DFT results

compound & symmetry & functional & result \\
\hline
HfP4ScY2 & P2/m & DFT-r2SCAN & Y 4d PDOS at E_F (states/eV/Y atom) 0.25; Sc 3d PDOS at E_F (states/eV/Sc atom) 0.26; Hf 5d PDOS at E_F (states/eV/Hf atom) 0.40; P 3p PDOS at E_F (states/eV/P atom) 0.074 \\
Rh3Y & R-3m & DFT-r2SCAN & Y 4d PDOS at E_F (states/eV/Y atom) 0.31; Rh 4d PDOS at E_F (states/eV/Rh atom) 1.00 \\
S4Sc3 & Cmmm & DFT-r2SCAN & Sc 3d PDOS at E_F (states/eV/Sc atom) 0.51; S 3p PDOS at E_F (states/eV/S atom) 0.039 \\
Co3Ni12Rh & P4/mmm & DFT-r2SCAN & Co 3d PDOS at E_F (states/eV/Co atom) 1.06; Ni 3d PDOS at E_F (states/eV/Ni atom) 0.93; Rh 4d PDOS at E_F (states/eV/Rh atom) 0.89 \\
Cu2HfPt8 & C2/m & DFT-r2SCAN & Hf 5d PDOS at E_F (states/eV/Hf atom) 0.25; Pt 5d PDOS at E_F (states/eV/Pt atom) 0.82; Cu 3d PDOS at E_F (states/eV/Cu atom) 0.18 \\
CoFeLa2Si2 & P-4m2 & DFT-r2SCAN & La 5d PDOS at E_F (states/eV/La atom) 0.60; La 4f PDOS at E_F (states/eV/La atom) 0.058; Fe 3d PDOS at E_F (states/eV/Fe atom) 0.71; Co 3d PDOS at E_F (states/eV/Co atom) 0.19; Si 3p PDOS at E_F (states/eV/Si atom) 0.15 \\
C2GeInTa4 & P-6m2 & DFT-r2SCAN & Ta 5d PDOS at E_F (states/eV/Ta atom) 0.51; In 5s PDOS at E_F (states/eV/In atom) 0.041; In 5p PDOS at E_F (states/eV/In atom) 0.16; Ge 4s PDOS at E_F (states/eV/Ge atom) 0.032; Ge 4p PDOS at E_F (states/eV/Ge atom) 0.35; C 2p PDOS at E_F (states/eV/C atom) 0.092 \\
MoPd2Pt3 & Cmmm & DFT-r2SCAN & Mo 4d PDOS at E_F (states/eV/Mo atom) 1.44; Pd 4d PDOS at E_F (states/eV/Pd atom) 0.55; Pt 5d PDOS at E_F (states/eV/Pt atom) 0.55 \\